Calculated properties

Y2CS (space group R3m), -2.25% biaxial strain in the (11-20) plane
functional: PBEsol on HSE06 bands + SOC
remark: doubtful
hole mobility at 300 K (mean over directions): 88.16 cm²/(V s)
hole mobility at 300 K (in the strained plane, on average): 115.1 cm²/(V s)

2H-WSe2 (space group P63/mmc), +1.8% shear strain between [11-20] and [0001]
functional: PBEsol on HSE06 bands + SOC
hole mobility at 300 K (mean over directions): 434.4 cm²/(V s)
measured: WSe2 (P63/mmc): hole mobility = 200 cm²/(V s) (single crystal, 1e+17 carriers per cm³, p-type, as-grown)